HSE06 run on Sc4TeS2 [Cmcm] finished: computed bandgap = 0.00 eV
HSE06 run on Ba2GeAsN [No. 11] finished: computed bandgap = 0.48 eV
HSE06 run on HfMnSr2S5 [No. 36] finished: computed bandgap = 1.94 eV
HSE06 run on PdAuIn [I4mm] finished: computed bandgap = 0.00 eV
HSE06 run on BiLi6RbO6 [No. 166] finished: computed bandgap = 3.24 eV
HSE06 run on TlFe2SnO6 [P1] finished: computed bandgap = 0.24 eV
HSE06 run on U3LiO8 [No. 38] finished: computed bandgap = 3.45 eV
HSE06 run on MnAc2LiO6 [No. 225] finished: computed bandgap = 0.00 eV
HSE06 run on KNa4F5 [C2/m] finished: computed bandgap = 8.41 eV
r2SCAN+rVV10 run on C15H14ClN [No. 9] finished: computed bandgap = 2.64 eV
HSE06 run on Cu6La4CaS10 [No. 2] finished: computed bandgap = 2.46 eV
HSE06 run on C17H10BrNO3 [P-1] finished: computed bandgap = 3.09 eV
HSE06 run on SnCuPtSc [No. 216] finished: computed bandgap = 0.00 eV
HSE06 run on SrAgScSe2S [Cmcm] finished: computed bandgap = 1.91 eV
HSE06 run on V2CrO6 [No. 12] finished: computed bandgap = 0.00 eV
r²SCAN run on ZnSeO4 [No. 62] finished: computed bandgap = 3.08 eV